Crystal  Space group  Case  Theory  Result
rubidium dibromoiodide  #166  -  DFT (PBEsol)  min. optical phonon freq. at Γ (imag. as negative) 45.16 cm⁻¹; average high-frequency dielectric constant 2.840; zero-frequency electronic refractive index (directional average) 1.685; birefringence Δn (n_e − n_o) 0.595
NiPtIrTi  #47  -  hybrid DFT (HSE06)  min. optical phonon freq. at Γ (imag. as negative) 119.0 cm⁻¹
AuNb₂C  #166  (10-10) biaxial strain, ε = +0.5%  MACE-MPA-0 (machine-learned potential)  min. optical phonon freq. at Γ (imag. as negative) 66.73 cm⁻¹
tin(II) chloride  #12  -  vdW-DF-cx  min. optical phonon freq. at Γ (imag. as negative) 35.09 cm⁻¹
ordered SrRu₂Si₁.₅Ge₀.₅  #38  pressurized to 10 GPa  MACE-MPA-0 (machine-learned potential)  min. optical phonon freq. at Γ (imag. as negative) 110.3 cm⁻¹
CuCa₂O₄  #139  -  DFT (r2SCAN)  min. optical phonon freq. at Γ (imag. as negative) 145.7 cm⁻¹
Cd₂Cs₂SSe₂  #12  (100) biaxial strain, ε = -2%  hybrid DFT (HSE06)  min. optical phonon freq. at Γ (imag. as negative) 31.20 cm⁻¹
Al₄PtNi₃  #47  -  hybrid DFT (HSE06)  min. optical phonon freq. at Γ (imag. as negative) 49.60 cm⁻¹
In4P2BiSb  P-4m2  -  DFT (r2SCAN)  min. optical phonon freq. at Γ (imag. as negative) 30.09 cm⁻¹
NaNbTe2  P-6m2  -  DFT (PBEsol)  min. optical phonon freq. at Γ (imag. as negative) 95.68 cm⁻¹
ordered InAs₀.₈Sb₀.₂  #160  -0.75% uniaxial deformation along [11-20]  DFT (PBEsol)  min. optical phonon freq. at Γ (imag. as negative) 26.53 cm⁻¹
V₂WC₂  #166  in the unit cell of TiV₂C₂  DFT (PBEsol)  min. optical phonon freq. at Γ (imag. as negative) 174.4 cm⁻¹